Formula; Case; Functional; Remark; Result
CH3CH2I adsorbed on Ru(0001) with an F precoverage of 11.8 nm⁻²; surface cell area 1.02 nm²; r²SCAN+rVV10//rev-vdW-DF2; the same calculation in rev-vdW-DF2 missed its lab check on clean surfaces; "chemisorption or physisorption energy (negative if bound) -1.43 eV; shift in adsorption energy vs. the clean surface (positive if weaker) 0.21 eV"
H2O2 on the fully Si–H terminated Si(110) surface; not dissociated, surface concentration 0.80E14 cm-2; ωB97M-V//r²SCAN+rVV10; "not checked against measurements; at best metastable, as a reacted form is lower in r2SCAN+rVV10"; E_slab+ads − E_slab − E_ads,free -0.21 eV
SiH3CH3 on Si-terminated tetragonal MoSi2(112) with 2.4 (CH3)3CN nm⁻² preadsorbed; surface cell area 1.65 nm²; rev-vdW-DF2; this method missed its lab check on clean surfaces; chemisorption or physisorption energy (negative if bound) -0.30 eV
WCl5 on chlorinated monoclinic HfO2(-111) with 2.3 terminal and 6.9 bridging Cl per nm²; not dissociated, surface concentration 0.76E14 cm-2; ωB97M-V//r²SCAN+rVV10; not checked against measurements; E_slab+ads − E_slab − E_ads,free -0.75 eV
AlCl3 adsorbed on Al/Ni-terminated NiAl(110) precovered with 8.5 CO per nm²; 0.94 nm² cell; optB88-vdW//rev-vdW-DF2; the same calculation in rev-vdW-DF2 missed its lab check on clean surfaces; chemisorption or physisorption energy (negative if bound) -0.83 eV
H2O* on Mo(110) at an acac precoverage of 2.3 nm⁻²; 1.75 nm² cell, acac: acetylacetonate; rev-vdW-DF2; "this method missed its lab check on clean surfaces; the layer has a lower arrangement that the search missed"; chemisorption or physisorption energy (negative if bound) -0.81 eV
RuCp2 adsorbed on Al-terminated RuAl(100) precovered with 3.1 CH3CH(CH2)CH3 per nm²; surface cell area 1.61 nm²; r²SCAN+rVV10//rev-vdW-DF2; the same calculation in rev-vdW-DF2 missed its lab check on clean surfaces; "chemisorption or physisorption energy (negative if bound) -0.72 eV; shift in adsorption energy vs. the clean surface (positive if weaker) -0.13 eV"
SiHCl3 adsorbed on bare GaN(10-10); coverage 1.01 per nm², intact; RPBE-D3//r²SCAN+rVV10; "not checked against measurements; at best metastable, as a reacted form is lower in r2SCAN+rVV10"; E_slab+ads − E_slab − E_ads,free -0.58 eV
HBr on clean α-Al2O3(1-102); not dissociated, surface concentration 0.82E14 cm-2; HSE06-D3//r²SCAN+rVV10; "not checked against measurements; at best metastable, as a reacted form is lower in r2SCAN+rVV10"; E_slab+ads − E_slab − E_ads,free -0.63 eV
SiH4 adsorbed on Si-terminated CoSi2(111) precovered with 3.4 acac per nm²; 1.49 nm² cell, acac: acetylacetonate; optB88-vdW//rev-vdW-DF2; "the same calculation in rev-vdW-DF2 missed its lab check on clean surfaces; the surface itself rearranges; the layer rearranges into a lower form than its reference; the layer has a lower arrangement that the search missed"; chemisorption or physisorption energy (negative if bound) -0.28 eV
Rh(CH2CHCH2)(CO)2 adsorbed on Rh(111) with an H precoverage of 9.9 nm⁻²; surface cell area 1.01 nm²; RPBE//rev-vdW-DF2; the same calculation in rev-vdW-DF2 missed its lab check on clean surfaces; "chemisorption or physisorption energy (negative if bound) -1.31 eV; shift in adsorption energy vs. the clean surface (positive if weaker) 0.32 eV"
NH3* on hfac-precovered Ir(111) (1.9 hfac/nm²); 1.61 nm² cell, hfac: hexafluoroacetylacetonate; rev-vdW-DF2; this method missed its lab check on clean surfaces; chemisorption or physisorption energy (negative if bound) -1.49 eV
H2 adsorbed on bare hexagonal La2O3(0001); coverage 0.83 per nm², intact; ωB97M-V//r²SCAN+rVV10; -; E_slab+ads − E_slab − E_ads,free -0.11 eV
SiF2 on clean monoclinic ZrO2(-111); not dissociated, surface concentration 0.75E14 cm-2; RPBE-D3//r²SCAN+rVV10; "not checked against measurements; electrons probably enter the slab's conduction band, so it's sensitive to the cell and method; a bond of the surface opens"; E_slab+ads − E_slab − E_ads,free -0.95 eV
CH3NH2 adsorbed on the Al/Cu-terminated (101) surface of θ-CuAl2; -; optB88-vdW//rev-vdW-DF2; the same calculation in rev-vdW-DF2 missed its lab check; "chemisorption or physisorption energy (negative if bound) -1.06 eV; ΔEf (vs. CH4(g), NH3(g), H2(g)) -0.03 eV"
SiH3Cl on Si-terminated C54 TiSi2(111) with 15.4 preadsorbed F atoms per nm²; surface cell area 1.36 nm²; r²SCAN+rVV10//rev-vdW-DF2; "the same calculation in rev-vdW-DF2 missed its lab check on clean surfaces; the surface itself rearranges; the layer rearranges into a lower form than its reference; the layer has a lower arrangement that the search missed; may include a further rebuilding of the surface"; chemisorption or physisorption energy (negative if bound) -0.28 eV
freestanding WS2 monolayer with adsorbed W(CO)6; not dissociated, surface concentration 0.72E14 cm-2; RPBE-D3//r²SCAN+rVV10; not checked against measurements; E_slab+ads − E_slab − E_ads,free -0.45 eV
MoCl5 adsorbed on bare β-Ga2O3(010); coverage 0.73 per nm², intact; r²SCAN+rVV10; "not checked against measurements; partly dissociated, with a bond stretched by over 18%; the gap nearly closes, so it's sensitive to the cell and method; the surface is metastable, as it has a lower form; at best metastable, as a reacted form is lower in r2SCAN+rVV10; a bond of the surface opens"; E_slab+ads − E_slab − E_ads,free -3.86 eV
NH2 on a bare zinc-blende-phase ZnS(110) slab; not dissociated, surface concentration 0.82E14 cm-2; r²SCAN+rVV10; this method missed its lab check; E_slab+ads − E_slab − E_ads,free -1.20 eV
CHF3 adsorbed on an α-cristobalite SiO2(101) slab carrying 4.9 F per nm²; not dissociated, surface concentration 0.61E14 cm-2; RPBE-D3//r²SCAN+rVV10; not checked against measurements; E_slab+ads − E_slab − E_ads,free -0.17 eV
H2O2 adsorbed on bare Cu2O(111); coverage 0.81 per nm², intact; rev-vdW-DF2//r²SCAN+rVV10; at best metastable, as a reacted form is lower in r2SCAN+rVV10; E_slab+ads − E_slab − E_ads,free -1.06 eV
MoO2Cl2 on fluorinated bixbyite Y2O3(111) (9.3 F/nm²); not dissociated, surface concentration 0.52E14 cm-2; r²SCAN+rVV10; "not checked against measurements; one of several forms of this termination"; E_slab+ads − E_slab − E_ads,free -2.22 eV
Ni(iPr-dad)2 adsorbed on Al-terminated Ni2Al3(10-11); iPr-dad: 1,4-diisopropyl-1,4-diazabutadiene; RPBE//rev-vdW-DF2; the same calculation in rev-vdW-DF2 missed its lab check; "chemisorption or physisorption energy (negative if bound) -0.09 eV; energy of formation from Ni(s), CH4(g), NH3(g) and H2(g) 19.41 eV"
O3 on clean IrO2(110); not dissociated, surface concentration 0.83E14 cm-2; vdW-DF2; "the same calculation in r2SCAN+rVV10 missed its lab check; the thin slab distorts"; E_slab+ads − E_slab − E_ads,free -3.18 eV